Simulation summary

Within DFT-HSE06, RuAl2 (Pnma, #62) is found to have a DOS near E_F (about ±0.4 eV) of 0.311 states/eV per atom.
Within SG4, Pd4Ag2AlGa (Pmmm, #47) (superlattice with a 2 + 2 repeat) is found to have a DOS near E_F (about ±0.4 eV) of 0.300 states/eV per atom.
Within SG4, HfWSi (Pnma, #62) is found to have a DOS near E_F (about ±0.4 eV) of 0.400 states/eV per atom.
Pd2Pt2CoNi (P21/m, #11) (superlattice with a 2 + 2 repeat) was studied in DFT-PBEsol, where its DOS near E_F (about ±0.4 eV) equals 1.244 states/eV per atom, its spin polarization near the Fermi level equals -42.75 % and its max. atomic spin moment m_s equals 2.053 Bohr magnetons.
Zr8MnNi (C2/m, #12) (superlattice with a 1 + 1 repeat) was studied in BEEF-vdW, where its DOS near E_F (about ±0.4 eV) equals 1.256 states/eV per atom.
Y3PtZn2 (P4/mmm, #123) was studied in DFT-PBEsol, where its DOS near E_F (about ±0.4 eV) equals 0.653 states/eV per atom.
Mg2CoZn3 (R-3m, #166) was studied in DFT-HSE06, where its DOS near E_F (about ±0.4 eV) equals 0.378 states/eV per atom.
Within DFT (LDA), Cr3Mo3Si2 (R32, #155) (superlattice with a 1 + 1 repeat) is found to have a DOS near E_F (about ±0.4 eV) of 0.650 states/eV per atom.
Co2SiGe (C2/m) (2 + 2 superlattice) was studied in SCAN+rVV10, where its DOS near E_F (about ±0.4 eV) equals 0.571 states/eV per atom.
Within DFT-r2SCAN, BaSrAu3Al4As (Pmm2) (1 + 1 superlattice) is found to have a DOS near E_F (about ±0.4 eV) of 0.444 states/eV per atom.
A15 W3Si was studied in PBEsol+SOC, where its DOS near E_F (about ±0.4 eV) equals 0.447 states/eV per atom.
Within DFT-r2SCAN, Zr4MnFeZn2 (P4/mmm) (1 + 1 superlattice) is found to have a DOS near E_F (about ±0.4 eV) of 0.579 states/eV per atom.
Within MGGAC, 4Hb-tantalum disulfide is found to have a DOS near E_F (about ±0.4 eV) of 0.513 states/eV per atom.
Mn2FeGe (F-43m) was studied in DFT-r2SCAN (remark: doubtful: the run may have ended in a false, metastable or unconverged electronic or spin state), where its DOS near E_F (about ±0.4 eV) equals 0.732 states/eV per atom and its max. atomic spin moment m_s equals 3.375 Bohr magnetons.
NbCd3 (Pm-3m, #221) was studied in DFT-PBEsol, where its DOS near E_F (about ±0.4 eV) equals 0.469 states/eV per atom.
NbAu3Zn2 (P4/mmm, #123) was studied in DFT-r2SCAN, where its DOS near E_F (about ±0.4 eV) equals 0.402 states/eV per atom.
Within BLYP, ZnSnGePBi (P1, #1) is found to have a DOS near E_F (about ±0.4 eV) of 0.206 states/eV per atom.
Within DFT-r2SCAN, TiNbCoNiCu2 (P-3m1, #164) (superlattice with a 2 + 2 repeat) is found to have a DOS near E_F (about ±0.4 eV) of 0.842 states/eV per atom.
La2NiPtCu4 (Pc, #7) (superlattice with a 2 + 2 repeat) was studied in DFT-PBEsol, where its DOS near E_F (about ±0.4 eV) equals 0.521 states/eV per atom.
Within optB88-vdW, Hf2Zr2CuZnGa2 (R-3m, #166) (superlattice with a 2 + 2 repeat) is found to have a DOS near E_F (about ±0.4 eV) of 0.678 states/eV per atom.
Hf3Nb3Si2 (R-3, #148) (superlattice with a 2 + 2 repeat) was studied in MVS, where its DOS near E_F (about ±0.4 eV) equals 0.881 states/eV per atom.
TaMnO2F4 (P4/mmm) (2 + 2 superlattice) was studied in DFT-r2SCAN (remark: not the ground state), where its DOS near E_F (about ±0.4 eV) equals 0.221 states/eV per atom, its spin polarization near the Fermi level equals 64.46 % and its max. atomic spin moment m_s equals 3.477 Bohr magnetons.
AgAuAl2 (Pm) (3 + 3 superlattice) was studied in DFT (LDA), where its DOS near E_F (about ±0.4 eV) equals 0.226 states/eV per atom.
TaPtSe3Te (P3m1, #156) was studied in WC, where its DOS near E_F (about ±0.4 eV) equals 0.363 states/eV per atom.